Calculated properties

SrPdIn4 (Cmcm), (010) surface, ending in half a plane of In over In; r2SCAN meta-GGA; work function φ: 4.0 eV
Ba₄TiSb₄ (P4₂/nmc, tetragonal), niobium at the titanium position; r2SCAN+rVV10 with HSE06 band edges; emission bandwidth at 300 K for hole capture by a center of charge 0: 0.23 eV
BiCoSe (P213), N on Se's site, in the growth that favours it most; r2SCAN with HSE06 band edges; formation energy (charge +1, Fermi level at VBM): 3.37 eV; formation energy (charge 0, Fermi level at VBM): 4.16 eV
SiSe₂ (P2₁/c, monoclinic), silicon-on-selenium antisite defect, atomic position 4e: 0.16, 0.03, 0.2; HSE06 hybrid DFT; (+2/+1) double donor level above the valence band: 0.02 eV; (+2/+1) double donor level below the conduction band: 3.07 eV; (+1/0) donor level above the valence band: 0.50 eV; (+1/0) donor level below the conduction band: 2.59 eV; (0/-1) acceptor level above the valence band: 2.27 eV; (0/-1) acceptor level below the conduction band: 0.82 eV
SrAl2O4 (P21), (001) surface, ending in SrO over SrO, from the bulk band edges; HSE06 hybrid DFT; ionization potential (IP): 6.5 eV
Ba₃Sr₃Sb₂N₂ (P6₃/mmc, hexagonal), antimony-on-nitrogen antisite defect, at the allowed chemical potentials that minimize its formation energy; r2SCAN+rVV10 with HSE06 band edges (remark: further charges may be stable); midgap formation energy: 3.71 eV
α-BeCl₂ (Ibam, orthorhombic), chlorine vacancy, at the allowed chemical potentials that minimize its formation energy; r2SCAN+rVV10 with HSE06 band edges; midgap formation energy: 1.96 eV
Y₃CuO₆ (P1̄, triclinic), copper vacancy; HSE06 hybrid DFT (remark: further charges may be stable); (+3/+1) transition level above the valence band: 0.79 eV; (+3/+1) transition level below the conduction band: 1.46 eV; (+1/-1) transition level above the valence band: 1.24 eV; (+1/-1) transition level below the conduction band: 1.01 eV; (-1/-3) transition level above the valence band: 1.61 eV; (-1/-3) transition level below the conduction band: 0.65 eV